First-principles data

trigonal Ca₄Li₂O₅ [P3̄m1] by r²SCAN -> hole self-trapping energy 0.39 eV, depth of the self-trapped hole's level 1.43 eV
cubic perovskite TaKO₃ by r²SCAN -> hole self-trapping energy 0.33 eV, depth of the self-trapped hole's level 1.26 eV
tetragonal YLiF₄ [I4₁/a] by r²SCAN -> hole self-trapping energy 1.80 eV, depth of the self-trapped hole's level 4.26 eV
Na5Sc3O6F2 [R-3m] by r²SCAN -> hole self-trapping energy 0.51 eV, depth of the self-trapped hole's level 1.57 eV